With transition-state theory on rev-vdW-DF2//r2SCAN+rVV10 (no better than guessing on published processes), we obtain for the initial uptake of Hf(NO3)4 with no inhibitor on bare Cu(111) versus AlN(0001), with NH2 on three in four of the top Al atoms and NH3 on the rest (precursor at 10 Pa) (remark: this method missed its lab check on sticking probabilities; first steps on ideal surfaces, not a film's selectivity; this approach missed its lab check on selectivity; uptake on AlN may be too high; uptake on Cu(111) may be too high) a log10 of the uptake rate ratio of Cu(111) to AlN at 150 °C of 20.9, a log10 of the uptake rate ratio of Cu(111) to AlN at 250 °C of 18.1 and a log10 of the uptake rate ratio of Cu(111) to AlN at 350 °C of 16.2.

With r2SCAN on r2SCAN+rVV10 geometries, we obtain for a C atom (in C9H17N2Zr; bonded to H, 2 C and Zr; one of 5 alike) of reacted ZrCp(NMe2)3 (split into C9H17N2Zr (on Ir) and C2H6N (on Ir)) on adsorbate-free Ir (111) facet (0.98 nm⁻² coverage) (remark: other products may be lower) a ground-state Bader charge of C of -0.18 e and a range of initial-state C 1s core-level shifts among like atoms (max − min) of 0.26 eV.

Calculations on interstitial Cr in alpha-AlF3 (space group R-3c) (in the growth that favours it most, with chemical potentials relative to the elements of 0 eV for Cr) with r2SCAN with HSE06 band edges (remark: a lower state may be missing; the defect may not keep this charge in a larger cell; an unsure finite-size correction; not checked against measurements) yield a defect formation energy of the -3 charge state for E_F at the valence band edge of 37.63 eV.

With r2SCAN + Boltzmann transport, we obtain for γ′-Cu3Al (a < b setting) (remark: this method missed its lab check) an a-axis phonon-limited resistivity at 295 K of 3.47 μΩ-cm, an electron-phonon resistivity at 295 K along [010] of 5.17 μΩ-cm, a ρ_ph along the c axis at 295 K of 5.15 μΩ-cm and a phonon-limited electrical resistivity at 295 K, averaged over directions of 4.44 μΩ-cm.

With LC-ωPBE-D3(BJ)/SMD//B3LYP-D4, we obtain for the aqueous BF2-OSi(OH)3 + H2O reaction (B-O cleavage, borosilicate glass cluster model) (associative mechanism, in pure water, 3 extra water molecules treated explicitly) (remark: this method missed its lab check; no saddle was found, so a constrained structure stands in for it; in ωB97M-V/SMD it lies below a neighboring minimum, so is no barrier from that side) a ΔG‡(TS1) vs. separated reactants (B–O formation, 25 °C) of 10.1 kJ mol⁻¹.

Calculations on Mo3S3Br (space group R-3) (r2SCAN structure) with r2SCAN meta-GGA yield a resistivity–mean free path product for transport along a, constant-λ approximation of 36.3 ×10⁻¹⁶ Ω m², a ρλ along the c axis at constant λ of 39.3 ×10⁻¹⁶ Ω m² and a product of bulk resistivity and electron mean free path ρ_0λ (constant λ, conductivity averaged over directions) of 37.2 ×10⁻¹⁶ Ω m².

With HSE06 + Boltzmann transport with a constant relaxation time, we obtain for SrHg2In2 (space group I4/mmm) (r2SCAN-optimized geometry) (remark: the same calculation in r2SCAN missed its lab check on Hall coefficients for a constant mean free path; a component's sign depends on the scattering that is assumed) an ordinary Hall coefficient R_0 at 295 K in a weak field parallel to a (negative for electron-like carriers) of 2.55 ×10⁻¹⁰ m³/C, a R_H (ordinary, B → 0, B ∥ c, T = 295 K, negative if electron-like) of -0.709 ×10⁻¹⁰ m³/C and a direction-averaged initial slope dρ_H/dB of the ordinary Hall resistivity at 295 K (negative if electron-like) of 1.47 ×10⁻¹⁰ m³/C.

With r2SCAN meta-GGA, we obtain for MoP (space group P-6m2) (structure type WC, tensile axis ∥ [10-10], other σ_ij = 0) a length of the most stretched Mo–P bond at 12.5% tensile strain of 2.561 Å, a length of the most stretched Mo–P bond at 15% tensile strain of 2.587 Å, a length of the most stretched Mo–P bond at 17.5% tensile strain of 2.610 Å, a length of the most stretched Mo–P bond at 18.4% tensile strain of 2.618 Å, a length of the most stretched Mo–P bond at 20% tensile strain of 2.633 Å and a length of the most stretched Mo–P bond at 22.5% tensile strain of 2.643 Å.

Calculations on Si-site In in CoSi2 (space group Fm-3m) with PBEsol + defect scattering theory (remark: not checked against measurements) yield a residual resistivity per atomic percent in the dilute limit of 3.17 μΩ cm per at.%.

With HSE06-D3(BJ)//r2SCAN+rVV10 with a ωB97M-V cluster correction, we obtain for the etch step (*C)3SiH + HCl(g) → (*C)2SiHCl + *CH (HCl breaking the Si-C back bond) on 4H-SiC(0001), with one H on each top Si atom (0.98 nm² cell) (remark: r2SCAN+rVV10 missed its lab check on barriers; on the hexagonally stacked one of this polytype's two terraces) an activation energy from the adsorbed state of 2.87 eV, an E_TS (relative to separated reactants) of 2.75 eV, a reverse activation barrier of 1.65 eV and a ΔE‡_overall (maximum of E_j − E_i with state j after state i) of 2.87 eV.

Calculations on the reaction Ge2H6(g) + Cl* → GeH3* + GeH3Cl(g) (exchange with a surface group; the two bonds swap partners) at a surface Si atom that is rebonded to a step on Cl-covered Si(001)-2×1 with rebonded SB steps (surface cell area 4.73 nm²) with transition-state theory on HSE06-D3(BJ)//r2SCAN+rVV10 (remark: not checked against measurements) yield a log10 of the number of barrier crossings per second per free site from the gas at 1 Torr, 400 °C of -12.3, a log10 of the number of barrier crossings per second per free site from the gas at 1 Torr, 600 °C of -9.1, a log10 of the number of barrier crossings per second per free site from the gas at 1 Torr, 800 °C of -7.0, a log10 of the number of barrier crossings per second per free site from the gas at 1 Torr, 1000 °C of -5.6, a log10 k_ads→TS (k in s⁻¹) at 400 °C of -4.2 and a log10 k_ads→TS (k in s⁻¹) at 600 °C of -0.5.

Calculations on an unsupported (001) nanosheet comprising 6 cationic layers of orthorhombic Pca21-HfO2 (pristine surfaces, polar along [001], lateral lattice parameters relaxed, initial cell areas, faces identified by the initial polarization) with r2SCAN+rVV10 (remark: this method missed its lab check; the film left that phase as it relaxed, and what it became depends on the search) yield a relaxation of the metal-layer spacing d_1,2 compared with the bulk crystal (first layer on the positive side of the polarization) of 3.1 %, a relaxation of the metal-layer spacing d_2,3 compared with the bulk crystal (first layer on the positive side of the polarization) of 7.3 %, a relaxation of the metal-layer spacing d_3,4 compared with the bulk crystal (first layer on the positive side of the polarization) of 3.9 %, a relaxation of the metal-layer spacing d_4,5 compared with the bulk crystal (first layer on the positive side of the polarization) of 7.3 % and a relaxation of the metal-layer spacing d_5,6 compared with the bulk crystal (first layer on the positive side of the polarization) of 3.1 %.

Calculations on wurtzite GaN with Zn on 16.7% of the cation sites and Ti on 16.7% of the cation sites ((0001) film at 0% biaxial strain, one quasi-random Ga32Zn8Ti8N48 cell, single domain) with DFT-LDA (remark: not checked against measurements) yield a piezoelectric coefficient e33 of 1.05 C/m2, a piezoelectric coefficient e31 of -0.46 C/m2, a piezoelectric coefficient e15 of -0.24 C/m2 and an e31,f of -0.85 C/m2.

With ωB97M-V//ωB97X-D3(BJ), we obtain for the gas-phase dissociative ionization e⁻ + Ir(OMe)2 → Ir(OMe) + OCH3⁺ (rearranged) + 2 e⁻ (remark: not checked against measurements; a ground state's spin is unsure) a 0 K thermochemical limit for the reaction of 10.63 eV.

Calculations on the etch step (*O)3Si(CH3) + HF(g) + H2O(g) → (*O)2SiF(CH3) + *OH + H2O(g) (HF breaking the Si-O back bond, with H2O as the proton's relay) on amorphous SiO2 with a surface Si-CH3 density of 4.1 nm⁻² (reaction site: Si, initial bonds to O: 1.61, 1.64 and 1.66 Å, to C: 1.84 Å, bond broken: 1.66 Å, cell area: 1.45 nm²) with r2SCAN+rVV10 (remark: may include the release of crowding strain; one patch of a glass that a learned potential made; one site of one small amorphous model) yield a top of the slab's occupied states relative to vacuum at the end of the step, with any evolved gas removed of -7.09 eV, a lowest unoccupied energy level of the slab relative to vacuum after the reaction step and removal of any gaseous product of -1.26 eV and a change in outward dipole moment per cell after the reaction step and removal of any gaseous product, relative to the surface before the step of -0.11 e Å.

With LAK, we obtain for Ta3B2 (space group P4/mbm) (remark: not checked against measurements) a spin-summed Fermi surface area of 19.8 Å⁻², a Fermi velocity averaged over the Fermi surface of 7.12 ×10⁵ m/s and an electronic density of states at the Fermi energy, N(E_F) of 0.237 states/(eV atom).

With HISS, we obtain for an interstitial H defect in the near-interface region of an amorphous HfO2/monolayer MoS2 stack (4.3 Å into the amorphous HfO2 from interface 1, bonded to 1 Hf + 1 O at charge +1, bonded to 2 Hf at charge -1, Fermi level at the VBM of monolayer MoS2, against H2 molecules) (remark: one site in one model; not checked against measurements) a defect formation energy E_f for q = +1 of -2.31 eV and a defect formation energy E_f for q = 0 of 2.77 eV.

With GGA-PBEsol, we obtain for the band of the bend of OH bonded to Hf and three Mg (the higher in wavenumber of 2 such; one mode per cell) at the reacting site after the step O-H* + HfCl4 → O-HfCl3* + HCl on hydroxylated MgO(111), with 13.1 bridging OH per nm² (0.9 nm² supercell) (remark: such values missed their lab check in r2SCAN+rVV10; the product may have lower forms) a harmonic frequency of 845 cm⁻¹.

Calculations on the gas-phase dissociative ionization e⁻ + MoO2EtCl → Mo(O)EtCl + O⁺ + 2 e⁻ with ωB97M-V//ωB97X-D3(BJ) (remark: not checked against measurements; a ground state's spin is unsure) yield a 0 K thermochemical limit for the reaction of 19.96 eV.

With r2SCAN+rVV10, we obtain for the reaction WCl5 → WCl5* (in which the surface's Si-N bond parts) on amorphous Si3N4 with 4.3 NH2 and 4.3 NH per nm² (1.16 nm² cell) (remark: one patch of a glass that a learned potential made; the slab has a lower form) a Cl–Si separation at the saddle point for the bond that forms of 2.35 Å, a d_TS(Si–N) of the bond cleaved in the reaction of 2.25 Å and a lower bound on the saddle-point imaginary frequency of 141 cm⁻¹.

Calculations on bis(cyclopentadienyl)ruthenium adsorbed on a full inhibitor layer of ethanol (bound by EtOH → C2H5O* + ½ H2; 5.7 per nm²), less one molecule per cell, on bare (0001) face of ruthenium (1.57 nm² surface unit cell) with transition-state theory on rev-vdW-DF2//r2SCAN+rVV10 (remark: not checked against measurements; with estimated vibrations) yield an Arrhenius desorption activation energy of the intact molecule at 250 °C of 0.43 eV, a log10 of the first-order rate constant for molecular desorption in s⁻¹ at 150 °C of 11.1, a log10 of the first-order rate constant for molecular desorption in s⁻¹ at 250 °C of 12.1 and a log10 of the first-order rate constant for molecular desorption in s⁻¹ at 350 °C of 12.8.

With RPBE//rev-vdW-DF2, we obtain for cubic ScB12 (remark: not checked against measurements) a harmonic formation free energy at 200 °C of -0.220 eV per atom, a harmonic formation free energy at 300 °C of -0.222 eV per atom and a harmonic formation free energy at 400 °C of -0.225 eV per atom.

With harmonic transition-state theory on rev-vdW-DF2, we obtain for the reaction CH2OH* → CHOH* + H* on Si-terminated TaSi2(10-12) (remark: this method missed its lab check on barriers; the surface itself rearranges) a base-10 logarithm of the per-site reverse rate constant in s⁻¹ at 300 °C and unit coverages of 7.3.

Calculations on the lithium–beryllium neutral-atom pair in isolation (putative electronic ground state) with scalar-relativistic r2SCAN yield a HOMO level at 0.6 Å separation of -5.76 eV, a HOMO level at 0.7 Å separation of -5.57 eV, a HOMO level at 0.8 Å separation of -5.36 eV, a HOMO level at 0.9 Å separation of -5.13 eV, a HOMO level at 1 Å separation of -4.89 eV and a HOMO level at 1.1 Å separation of -4.64 eV.

Calculations on the aqueous oxidation of the Si-H bond of Si(SiH3)3-H (a cluster model of silicon) by H2O2 with HCl (concerted oxidation pathway, 3 extra explicit waters, 1 mol L⁻¹ pre-associated etchant) with r2SCAN-D4/SMD//B3LYP-D4 (remark: this method missed its lab check) yield a relative Gibbs energy of the pre-reactive complex (25 °C, separated reactants as zero) of 31.2 kJ mol⁻¹, a Gibbs energy of the transition state relative to the separated reactants (Si-O forms, H-O forms, Si-H breaks, O-O breaks and H transfer, 25 °C) of 85.1 kJ/mol and a ΔG(separated reactants → product complex) at 25 °C of -389.4 kJ mol⁻¹.

Calculations on Pca2₁ HfO2 with 6.25% Sc on cation sites, compensated by vacancies on 1.56% of O sites ((001) thin film under +3% epitaxial strain, equal biaxial, one Hf30Sc2O63 SQS supercell, single-domain, Cartesian 1 along the longest lattice vector of the polar cell, 3 along +P with fluorite as the zero of polarization) with GGA-PBEsol (remark: not checked against measurements) yield a piezoelectric coefficient e33 of -2.33 C/m2, a piezoelectric coefficient e31 of -3.85 C/m2, a piezoelectric coefficient e32 of -2.10 C/m2, a piezoelectric coefficient e15 of -0.78 C/m2 and a piezoelectric coefficient e24 of 0.27 C/m2.

With r2SCAN meta-GGA, we obtain for an O atom (bonded to 1 In and 3 Zn at 1.91 to 2.25 Å) in non-crystalline In–Ga–Zn oxide with [In]:[Ga]:[Zn] = 1:1:2 (melt-quench model no. 6, without defects) (remark: such values missed their lab check; a learned potential made the glass) a ¹⁷O NMR quadrupolar coupling parameter C_Q of 2.84 MHz and a quadrupolar asymmetry parameter η_Q of 0.49.

With DFT-LDA, we obtain for t-phase (P42/nmc) ZrO2 with Al and Y dopants on 6.25% and 6.25% of the cation sites and compensating vacancies on 3.12% of the O sublattice (zero pressure, one Zr28Al2Y2O62 SQS) (remark: the same calculation in r2SCAN+rVV10 missed its lab check; a more distorted form of the stress-free polar phase is lower) a relative energy (polar Pca2_1 phase = 0) of -76.2 meV per formula unit.

Calculations on the aqueous equilibrium [Sn(OH)5(H2O)]⁻ ⇌ [Sn(OH)6]²⁻ + H⁺ with PBE0-D3(BJ)/SMD//B3LYP-D4 with 12 explicit outer waters (remark: the same calculation in ωB97M-V/SMD missed its lab check; the method's mean absolute error on like measurements is 2.2 log units) yield an ionisation constant pKa at 25 °C of 8.4.

Calculations on gaseous RhO⁺ (triplet, cation of: rhodium monoxide) with ωB97M-V//ωB97X-D3(BJ) yield an electronic energy difference E(quintet) − E(triplet) of 0.54 eV.

Calculations on dissociation of adsorbed SiH3OC(CH3)(CHC(CH3)(O)) into adsorbed SiH2OC(CH3)(CHC(CH3)(O)) and an adsorbed H atom on the Ni/Si-terminated (111) surface of NiSi with r2SCAN+rVV10//rev-vdW-DF2 (remark: the same calculation in rev-vdW-DF2 missed its lab check; the barrier may be too low, as DFT didn't follow the whole path) yield a transition-state energy referenced to the vapor-phase reactant of -2.31 eV.

With PBEsol + Boltzmann transport with a constant mean free path, we obtain for KAu4Sn6 (space group Fddd) (r2SCAN structure, axes a < b < c) (remark: the same calculation in r2SCAN missed its lab check; so anisotropic that a polycrystal's value can lie far from the mean) an apparent carrier concentration from the magnitude of the mean Hall coefficient at 295 K of 1.13 ×10²² cm⁻³ and a Hall mobility at 295 K divided by the mean free path in nm of 2.10 cm2/V·s.